Calculated properties

Crystal; Case; Method; Remark; Fluorine binding energy with respect to interstitial F 3.7 Å into amorphous Al2O3 (positive = bound), Fermi level at the valence-band maximum of amorphous InGaZn4O7 [eV]; E_bind (> 0 if bound) relative to interstitial F 3.7 Å into amorphous Al2O3, E_F at mid-gap (a-InGaZn4O7) [eV]; E_bind (> 0 if bound) relative to interstitial F 3.7 Å into amorphous Al2O3, E_F at CBM (a-InGaZn4O7) [eV]
O vacancy with added F near the amorphous Al2O3/amorphous InGaZn4O7 interface; at a depth of 0.1 Å in amorphous Al2O3 from interface 1; DFT (r2SCAN); "one site in one model; a nearby site is lower; a lower state of another sort isn't counted; a lower structure may be missing; not checked against measurements"; 2.23; 2.23; 2.23